{"compound": "CaC4O4", "space_group": "I4_1/amd", "system": "(110)-oriented surface, film thickness 7.3 Å", "method": "DFT (PBEsol)", "ionisation energy [eV]": 6.91}
{"compound": "Al2S3", "space_group": "C2/m", "system": "(100)-oriented surface, film thickness 14.9 Å", "method": "rev-vdW-DF2", "ionisation energy [eV]": 6.32}